{"compound": "Sr6P2ON", "space_group": "C2/m", "method": "r²SCAN+rVV10", "density of states at the Fermi level [per eV per atom]": 0.26}
{"compound": "La4RuCl5", "space_group": "C2/m", "method": "r²SCAN+rVV10", "density of states at the Fermi level [per eV per atom]": 0.21}
{"compound": "B6 Ta4 Ti1", "space_group": "Cmmm", "method": "DFT-r2SCAN", "density of states at the Fermi level [per eV per atom]": 0.18}
{"compound": "HfTe2", "space_group": "R-3m", "method": "r²SCAN+rVV10", "density of states at the Fermi level [per eV per atom]": 0.15}
{"compound": "Au2 Ga1 Ni1 O4", "space_group": "P-3m1", "method": "r²SCAN+U", "density of states at the Fermi level [per eV per atom]": 0.33}
{"compound": "Al2 Cu4 Zn3", "space_group": "P-3m1", "method": "DFT-r2SCAN", "density of states at the Fermi level [per eV per atom]": 0.15}
{"compound": "Be8 Re3 Ta1", "space_group": "P3m1", "method": "DFT-r2SCAN", "density of states at the Fermi level [per eV per atom]": 0.22}
{"compound": "Cu1 Fe2 O12 P3", "space_group": "C2/c", "method": "r²SCAN+U", "density of states at the Fermi level [per eV per atom]": 0.26}
{"compound": "B2 Co2 Ta1", "space_group": "Cmc2_1", "method": "DFT-r2SCAN", "density of states at the Fermi level [per eV per atom]": 0.67}
{"compound": "Co1 Ge1 Ir1 Zn1", "space_group": "F-43m", "method": "DFT-r2SCAN", "density of states at the Fermi level [per eV per atom]": 0.28}
{"compound": "B1 Ho5 Si3", "space_group": "P6_3/mcm", "method": "DFT-r2SCAN", "density of states at the Fermi level [per eV per atom]": 0.73}
{"compound": "Ru3GaAl2", "space_group": "Cmmm", "method": "DFT-r2SCAN", "density of states at the Fermi level [per eV per atom]": 0.81}